Crystal & Symmetry & System & Functional & Remark & IP [eV] \\
\hline
NaAlP2Se6 & C2 & sheet, 2 layers & r²SCAN+D3(BJ) & - & 6.3 \\
TlF3 & Pnma & (010) surface, 10.6 Å film & HSEsol & - & 11.1 \\
AlBiTe₃(010) slab & P2₁/m, no. 11 & slab thickness = 16.6 Å & PBEsol & - & 5.2 \\
perovskite-type CdGeO₃(001) slab & - & slab thickness = 10.5 Å & PBEsol & - & 6.7 \\
Pb₂S₃Se₃Sn₄(101̄0) slab & P3̄m1, no. 164 & slab thickness = 7.2 Å & HSE06 & - & 5.1 \\
AlCl₆In & - & Se substituting for Cl (Se_Cl) in a sheet, 1 out of 24 & r²SCAN+D3(BJ)-ATM & doubtful & 7.6 \\
AsAuSr(110) slab & I4₁md, no. 109 & slab thickness = 12.4 Å & HSE06 & doubtful: this k-mesh is coarse for a metal & 3.9 \\
Cu2CdSiS4 & I-42m & (100) surface, 13.5 Å film & HISS & - & 7.1 \\